[DFT-r2SCAN] Cs3TeO3F3 (R3): E(VB) − E(VB−1) = 0.11 eV
[DFT-r2SCAN] PbPaF₇ (P2₁/m, monoclinic): E(VB) − E(VB−1) = 0.58 eV
[r2SCAN+rVV10] K₂CaHgBr₆ (R3, rhombohedral): E(VB) − E(VB−1) = 0.07 eV
[DFT-r2SCAN] Ba₃ThF₁₀ (Cmcm, orthorhombic): E(VB) − E(VB−1) = 0.03 eV